Task: estimate the HSE06 result for Cr2N [P42/mnm] (remark: doubtful: it includes the strain energy of another functional's geometry).
Answer: ΔE relative to P-31m 68.81 meV per atom

Q: What does GFN1-xTB (tight binding) give for Ag1 Cu8 [#12]?
A: The ΔE relative to P-31m is 1.21 meV per atom.